Simulation summary

- Mn₂Be intermetallic (space group I4/mcm): DFT-r2SCAN density 5.63 g/cm³, energy above the convex hull of competing phases 63 meV per atom, E_coh per atom 3.48 eV/atom, density of states at the Fermi level 0.34 per eV per atom
- LaKP₂S₆ (space group P2₁): DFT-r2SCAN density 2.86 g/cm³, energy above the convex hull of competing phases 6 meV per atom, E_coh per atom 4.12 eV/atom
- Os₅W₂SiB₂ (space group P4/mbm): DFT-PBE density 18.00 g/cm³, energy above the convex hull of competing phases -3 meV per atom, E_coh per atom 7.81 eV/atom, density of states at the Fermi level 0.43 per eV per atom
- MnCoAs (manganese cobalt arsenide) (space group P4/nmm): DFT-r2SCAN density 7.57 g/cm³, E_coh per atom 3.94 eV/atom, density of states at the Fermi level 0.466 per eV per atom
- Na2SrCdAs2 (space group Pmc21): r2SCAN+rVV10 density 4.45 g/cm³, energy above the convex hull of competing phases -40 meV per atom, E_coh per atom 2.77 eV/atom
- MnNH₃Te (space group P2₁/m): r2SCAN+rVV10 density 3.16 g/cm³, E_coh per atom 3.42 eV/atom
- H2POI3 (space group Cm): optB86b-vdW density 3.98 g/cm³, energy above the convex hull of competing phases 79 meV per atom
- Rb₂LaLuO₄ (rubidium lanthanum lutetium oxide) (space group P-3m1): r2SCAN+rVV10 density 6.40 g/cm³, energy above the convex hull of competing phases 51 meV per atom, E_coh per atom 5.61 eV/atom